formula  symmetry  theory  E$_{form}$ [eV per atom]  experimental value
InSb$_3$Te$_6$  P2$_1$/m  r2SCAN+rVV10  -0.18  -
Ni3ZnB2  C2/m, No. 12  DFT-r2SCAN  -0.29  -
Al$_7$BN$_8$  Cm  DFT-r2SCAN  -1.46  -
LaCu$_2$Ga$_2$  I4/mmm  DFT-r2SCAN  -0.48  -
CsCl-type GdAl  Pm$\bar{3}$m  DFT-r2SCAN  -0.40  -
Yb$_2$MgS$_4$ thiospinel  -  DFT-r2SCAN  -1.91  -
Nb$_3$Mo$_2$Ru  Cmmm  DFT-r2SCAN  -0.23  -
FePd$_4$  I4/m  DFT-r2SCAN  -0.12  -
RbAg$_3$Te$_2$  C2/m  r2SCAN+rVV10  -0.45  -
MgNi2Ge2  I4/mmm  DFT-r2SCAN  -0.23  -
CaZrAs2  R-3m  DFT-r2SCAN  -1.41  -
CuGeAsS  P3m1  r2SCAN+rVV10  -0.25  -
CdSbO3  R3  DFT-r2SCAN  -1.34  -
Fe2CoAl2B2  Cmmm  DFT-r2SCAN  -0.38  -
HfZr$_2$Co$_9$  R$\bar{3}$m  DFT-r2SCAN  -0.16  -
Gd$_2$Cu$_2$As$_3$O  P4/nmm  DFT-r2SCAN  -1.39  -
CaSb$_2$  C2/m  r2SCAN+rVV10  -0.63  -
Y$_4$Ni$_3$Al  Pmm2  DFT-r2SCAN  -0.36  -
AgCrO$_4$  P$\bar{1}$  r2SCANh  -1.08  -
Zn$_3$Sb$_2$  P$\bar{4}$m2  DFT-r2SCAN  -0.01  Zn3Sb2 (phase not stated): formation enthalpy = -30.5 kJ/mol (298 K)
ZnC$_3$O$_3$N$_5$H$_5$  Cc  r2SCAN+rVV10  -0.59  -
TmTa2Fe9  R-3m  DFT-r2SCAN  -0.07  -
Zn5SeS4  I-4m2  r2SCAN+rVV10  -0.94  -
lambda-LaBO$_3$  -  HSE06+D3  -3.28  -